Simulation summary

At the hybrid DFT (HSE06) level, H_i point defect near the interface of a-La<sub>2</sub>O<sub>3</sub> on a-SiO<sub>2</sub> (at a depth of 4.0 Å in amorphous La<sub>2</sub>O<sub>3</sub> from interface 1, bonded to 1 La + 1 O for q = +1 and to 3 La for q = -1) (remark: one site in one model; a metastable level; includes a wider rearrangement of the stack; the H stays a proton, with its electrons on the stack's own atoms; a charge may be bound only by the small cell; this method missed its lab check) shows an ε(0/-1) − E<sub>VBM</sub>, a-La<sub>2</sub>O<sub>3</sub> of 2.60 eV, a trap level (0/-1) below E<sub>C</sub> of a-La<sub>2</sub>O<sub>3</sub> of 2.12 eV, an ε(0/-1) − E<sub>VBM</sub>, a-SiO<sub>2</sub> of 4.72 eV and a trap level (0/-1) below E<sub>C</sub> of a-SiO<sub>2</sub> of 2.75 eV.